Simulation summary

Within r²SCAN, for the best-conducting or the mean polarisation, Ca4ZrN3 (R-3m) is found to have an energy of the lowest plasmon for the best-conducting or the mean polarisation of 1.72 eV.
AgSe (F-43m) (wavelength: 633, thickness: 10) was studied in r²SCAN, for the best-conducting or the mean polarisation, where its energy of the lowest plasmon for the best-conducting or the mean polarisation equals 2.77 eV.
Within r²SCAN, for the best-conducting or the mean polarisation, Ca3NdTbTe3Se2 (R3m) (wavelength: 633, thickness: 10) is found to have an energy of the lowest plasmon for the best-conducting or the mean polarisation of 1.66 eV.
Within r²SCAN, for the best-conducting or the mean polarisation, Al3Zr10N16 (R-3m) is found to have an energy of the lowest plasmon for the best-conducting or the mean polarisation of 0.90 eV.
Sc17CO6N10 (C2/m) was studied in r²SCAN, for the best-conducting or the mean polarisation, where its energy of the lowest plasmon for the best-conducting or the mean polarisation equals 1.84 eV.
NaCl-type YTe was studied in r²SCAN, for the best-conducting or the mean polarisation (remark: above a zero of ε1 at 2.34 eV that is too damped to count), where its energy of the lowest plasmon for the best-conducting or the mean polarisation equals 16.08 eV.
Within r²SCAN, for the best-conducting or the mean polarisation, NbO2 (I41/amd) is found to have an energy of the lowest plasmon for the best-conducting or the mean polarisation of 2.66 eV.
Within r²SCAN, for the best-conducting or the mean polarisation, NiAs-type BeTe (P63/mmc) (remark: above a zero of ε1 at 0.69 eV that is too damped to count) is found to have an energy of the lowest plasmon for the best-conducting or the mean polarisation of 17.95 eV.
Within r²SCAN, for the best-conducting or the mean polarisation, Hf4V3C3Cl7F (P3m1) (remark: above a zero of ε1 at 1.36 eV that is too damped to count) is found to have an energy of the lowest plasmon for the best-conducting or the mean polarisation of 21.30 eV.
Within r²SCAN, for the best-conducting or the mean polarisation, MoO2F (Imma) is found to have an energy of the lowest plasmon for the best-conducting or the mean polarisation of 2.23 eV.
Within r²SCAN, for the best-conducting or the mean polarisation, AgCl2 (I41/amd) is found to have an energy of the lowest plasmon for the best-conducting or the mean polarisation of 2.61 eV.
TiTaRe2 (Fm-3m) was studied in r²SCAN, for the best-conducting or the mean polarisation (remark: above a zero of ε1 at 1.63 eV that is too damped to count), where its energy of the lowest plasmon for the best-conducting or the mean polarisation equals 15.64 eV.
SrMg2Cd3 (P6/mmm) was studied in r²SCAN, for the best-conducting or the mean polarisation (remark: above a zero of ε1 at 1.19 eV that is too damped to count), where its energy of the lowest plasmon for the best-conducting or the mean polarisation equals 8.95 eV.
Nb2ON2F (I4/mmm) was studied in r²SCAN, for the best-conducting or the mean polarisation, where its energy of the lowest plasmon for the best-conducting or the mean polarisation equals 1.85 eV.
Within r²SCAN, for the best-conducting or the mean polarisation, Cu5Te4 (Pmm2) (wavelength: 633, thickness: 10) is found to have an energy of the lowest plasmon for the best-conducting or the mean polarisation of 2.13 eV.
Within r²SCAN, for the best-conducting or the mean polarisation, LiZrSe2 (Fd-3m) is found to have an energy of the lowest plasmon for the best-conducting or the mean polarisation of 1.53 eV.